| Compound | Space group | Case | Method | Density of states N(E) averaged over approximately E_F ± 0.4 eV [states/eV per atom] |
|---|---|---|---|---|
| Ca2Zn7Ga | P-4m2 | neutral Ga interstitial, 30-atom cell | PBEsol | 0.401 |
| Sc4AsTe4 | C2/m | neutral Te vacancy (5-fold site), 27-atom cell | HSE06 | 0.342 |
| Ta3MoAs4P4 | Cm | lead on the tantalum site (PbTa) (next to 5 As, 3 P and 3 Ta), 1 out of 9 | v2-sregTM | 0.353 |
| Hf3Ti5Si8 | Pm | - | PBEsol | 0.365 |
| Hf6RhSn2 | P-62m | niobium on the hafnium site (NbHf) (13-fold site), 1 out of 18 | N12 | 0.779 |
| Pd9GaSn2 | P4/mmm | zinc on the palladium site (ZnPd) (site 4 of 4), dopant: Zn, 2.78% | HSE06 | 0.249 |
| Nb2Mo6CN7 | P3m1 | - | AM05 | 0.325 |
| CaRhGa3 | I4mm | - | HSE06 | 0.396 |